Within hybrid DFT (HSE06), a substitutional Au atom (AuGe) in Ge (germanium) (at the measured lattice, charge -2, spin 1/2, about Cs symmetry, nucleus: Ge with 4 Ge at 2.45 to 2.46 Å, 2.45 Å from the atom with the most spin, mean of 2 alike) (remark: sensitive to the k-mesh; the isotropic part lacks core polarization) is found to have a smallest-magnitude principal value of the ⁷³Ge hyperfine tensor of -7.16 MHz, a germanium-73 hyperfine tensor eigenvalue with the middle absolute value of -7.75 MHz and a ⁷³Ge principal hyperfine coupling constant (largest in magnitude) of -11.7 MHz.